r2SCAN+rVV10 shifted to the HSE06 gap gives RbMg2In2Cl7 (space group C2/m) a refractive index for 589 nm light polarised parallel to the b-axis of 1.93, a RI at 589 nm (35° from the c axis) of 1.93 and a RI at 589 nm (vibration direction 25° from a) of 1.94.

r2SCAN+U gives Na2BiMoF8 (space group P2/m, monoclinic) a conduction-band density-of-states effective mass of 0.87 m0, an effective DOS Nc (T = 300 K) of 2e+19 per cm³, an energy offset of the next same-spin conduction band of 1.41 eV, an effective mass of holes of 22 m0, a m*_DOS,h of 19 m0 and a Nv at 300 K of 2.1e+21 per cm³.